Computed values

orthorhombic B3PN2 in Cmc21, orthorhombic was studied in GFN1-xTB (tight binding), where its incompressibility equals 276 GPa.
tetragonal BaSrScNbO6 in P4/nmm, tetragonal was studied in MACE-MPA-0 (machine-learned potential), where its incompressibility equals 144 GPa.
monoclinic SnPb2GeSi8 in Cm, monoclinic was studied in MACE-MPA-0 (machine-learned potential), where its incompressibility equals 65 GPa.
monoclinic In3PAsSb in Cm, monoclinic was studied in GGA-PBE, where its incompressibility equals 47 GPa.
monoclinic Mg5AlIn in C2/m, monoclinic was studied in PET-MAD-S 1.6 (machine-learned potential), where its incompressibility equals 45 GPa.
Within MACE-MPA-0 (machine-learned potential), orthorhombic Hf3WO8 in Cmmm, orthorhombic is found to have an incompressibility of 198 GPa.
orthorhombic Sn2SiGe3 in Cmc21, orthorhombic was studied in GFN1-xTB (tight binding), where its incompressibility equals 71 GPa.
Within PET-OMAD-S (machine-learned potential), hexagonal Mo3InTe3 in P63/m, hexagonal is found to have an incompressibility of 37 GPa.
orthorhombic SnGeO4 in Cmmm, orthorhombic was studied in MACE-MPA-0 (machine-learned potential), where its incompressibility equals 190 GPa.
Within PET-OMat-S (machine-learned potential), tetragonal CsLiCl2 in P4/nmm, tetragonal is found to have an incompressibility of 17 GPa.
Within MACE-MPA-0 (machine-learned potential), trigonal Al6PN2As3 in P31m, trigonal is found to have an incompressibility of 95 GPa.
Sc4As3P in Pm-3m was studied in DFT-LDA, where its incompressibility equals 101 GPa.
Within PET-OMAD-S (machine-learned potential), face-centered cubic platinum is found to have an incompressibility of 264 GPa. When it is measured, the bulk modulus is 280 GPa.
Within GGA-PBEsol, zinc-blende GeC in F-43m is found to have an incompressibility of 186 GPa.
Within PET-OMAD-S (machine-learned potential), rhombohedral Zr5Be in R32, rhombohedral is found to have an incompressibility of 92 GPa.
PtAsBr in P3m1 was studied in PBE+D3(BJ), where its incompressibility equals 38 GPa.